Calculated properties

The etch step H2O2(g) → H2O (near the surface, with no covalent bond to it) + O (on its neighbour Ge and a further Si), with the surface's Ge-Si parted (the first reaction of H2O2 near the Si-Ge back bond of (*Ge)(*Si)(*SiH)SiH; Ge in place of one of the site's Si neighbours) on Si(100)-(2×1), with one H on each dimer atom (1.18 nm² cell) was studied in transition-state theory on RPBE//r2SCAN+rVV10 (remark: r2SCAN+rVV10 missed its lab check on barriers; another bond may react more easily), where its log10 of the gas-surface reaction rate per open site in s⁻¹ at 1 Torr and 25 °C, gas phase as the initial state equals -14.7, its log10 of the gas-surface reaction rate per open site in s⁻¹ at 1 Torr and 250 °C, gas phase as the initial state equals -7.4 and its log10 of the gas-surface reaction rate per open site in s⁻¹ at 1 Torr and 600 °C, gas phase as the initial state equals -3.4. Within transition-state theory on RPBE//r2SCAN+rVV10, the reaction O-SiCl3* + H → O-SiCl2* + HCl (ligand's removal by a hydrogen atom; following O-H* + SiCl4 → O-SiCl3* + HCl; the grafted Si is bonded to one O of the surface) on hydroxylated α-cristobalite SiO₂(101) with 4.9 single silanols per nm² (1.63 nm² simulation cell) (remark: not checked against measurements) is found to have a common logarithm of the barrier-crossing frequency per free site, in s⁻¹, from the gas at 1 Torr and 100 °C of -1.7, a common logarithm of the barrier-crossing frequency per free site, in s⁻¹, from the gas at 1 Torr and 200 °C of -0.2, a common logarithm of the barrier-crossing frequency per free site, in s⁻¹, from the gas at 1 Torr and 300 °C of 0.9 and a common logarithm of the barrier-crossing frequency per free site, in s⁻¹, from the gas at 1 Torr and 400 °C of 1.6. Within transition-state theory on ωB97M-V//r2SCAN+rVV10 with a CCSD(T) cluster correction, the etch step (*Ge)GeF3 + HF(g) → *GeH + GeF4(g) (HF breaking the last Ge-Ge back bond; once the site has reacted with 2 HF) on Si0.5Ge0.5(100)-(2×1), with one H on each dimer atom (1.22 nm² cell) (remark: r2SCAN+rVV10 missed its lab check on barriers; a lower path may exist; one random arrangement of the alloy) is found to have a log10 of the gas-surface reaction rate per open site in s⁻¹ at 1 Torr and 25 °C, gas phase as the initial state of -32.1, a log10 of the gas-surface reaction rate per open site in s⁻¹ at 1 Torr and 250 °C, gas phase as the initial state of -17.2, a log10 of the gas-surface reaction rate per open site in s⁻¹ at 1 Torr and 600 °C, gas phase as the initial state of -9.2, a log10 k (k in s⁻¹) at 25 °C, starting from the adsorbed state of -27.8, a log10 k (k in s⁻¹) at 250 °C, starting from the adsorbed state of -10.7 and a log10 k (k in s⁻¹) at 600 °C, starting from the adsorbed state of -1.6. Within transition-state theory on r2SCAN+rVV10, the reaction N-SiH3* + NH3 → N-SiH2(NH2)* + H2 (co-reactant's ligand exchange; following N-H* + SiH3(NiPr2) → N-SiH3* + HNiPr2; the grafted Si is bonded to one NH of the surface) on NH₂/NH-terminated β-Si₃N₄(0001) (6.0 NH₂ nm⁻², 6.0 NH nm⁻²) (1.50 nm² simulation cell) (remark: this method missed its lab check on barriers) is found to have a common logarithm of the barrier-crossing frequency per free site, in s⁻¹, from the gas at 1 Torr and 100 °C of -14.7, a common logarithm of the barrier-crossing frequency per free site, in s⁻¹, from the gas at 1 Torr and 200 °C of -11.5, a common logarithm of the barrier-crossing frequency per free site, in s⁻¹, from the gas at 1 Torr and 300 °C of -9.4, a common logarithm of the barrier-crossing frequency per free site, in s⁻¹, from the gas at 1 Torr and 400 °C of -7.9, a log10 k (s⁻¹) for barrier crossing from the adsorbed state, 100 °C of -8.4 and a log10 k (s⁻¹) for barrier crossing from the adsorbed state, 200 °C of -4.7. Within transition-state theory on HSE06-D3(BJ)//r2SCAN+rVV10 with a ωB97M-V cluster correction, the reaction PH3(g) → PH2* + H* (dissociative adsorption) at the two atoms of one dimer (bare Ge and bare Ge) on otherwise H-passivated Ge(001)-2×1 surface (2.56 nm² simulation cell) (remark: r2SCAN+rVV10 missed its lab check on barriers) is found to have a common logarithm of the barrier-crossing frequency per free site, in s⁻¹, from the gas at 1 Torr and 300 °C of 0.8, a common logarithm of the barrier-crossing frequency per free site, in s⁻¹, from the gas at 1 Torr and 400 °C of 1.0, a common logarithm of the barrier-crossing frequency per free site, in s⁻¹, from the gas at 1 Torr and 500 °C of 1.2, a log10 k (s⁻¹) for barrier crossing from the adsorbed state, 300 °C of 3.1, a log10 k (s⁻¹) for barrier crossing from the adsorbed state, 400 °C of 4.4 and a log10 k (s⁻¹) for barrier crossing from the adsorbed state, 500 °C of 5.4.